InP, W-on-In substitution, net charge: +1, number of unpaired electrons: 2 / HSE06 / W–P distance to the 4 nearest P neighbors 2.38 Å / longitudinal force constant Φ$_L$(W–P) for the 4 P atoms nearest to W 9.4 eV/Å²
zinc-blende AlP, W-on-Al substitution, net charge: +1, number of unpaired electrons: 2 / r²SCAN / W–P distance to the 4 nearest P neighbors 2.37 Å / longitudinal force constant Φ$_L$(W–P) for the 4 P atoms nearest to W 10.5 eV/Å²